## SrCuPtGe₂ [I4̄m2, no. 119]
optB88-vdW results
electronic density of states near the Fermi level (within about 0.4 eV): 0.465 states/eV per atom

## Co₆Zn₂CdSi₃ [Cmmm, no. 65]
r²SCAN+rVV10 results
electronic density of states near the Fermi level (within about 0.4 eV): 0.502 states/eV per atom
energy of mixing ΔE_mix (reference states: Co₂ZnSi and Co₂CdSi, both in space group P4/mmm): 20.71 meV/atom

## Ba₃Ga₂, (110)-oriented film, film thickness ~12 Å
HSE06 results
electronic density of states near the Fermi level (within about 0.2 eV): 0.648 states/eV per atom

## TiCo (100) surface [Pnma, no. 62], 10.4 Å slab
PBEsol results
electronic density of states near the Fermi level (within about 0.2 eV): 0.841 states/eV per atom